{"compound": "monoclinic AlAs4Ga6P3", "space_group": "No. 8", "system": "neutral native Al interstitial, 42-atom supercell", "method": "rSCAN", "remark": "doubtful: a label or description may not fit the structure that was computed", "calculated widest gap in the density of states around EF [eV]": 1.230, "calculated energy separation between the highest filled and lowest empty states [eV]": 0.000}
{"compound": "MgMoN2", "space_group": "P63/mmc", "system": "Ge substituting for Mg, 1 in 8", "method": "HISS", "calculated widest gap in the density of states around EF [eV]": 0.449, "calculated energy separation between the highest filled and lowest empty states [eV]": 0.449}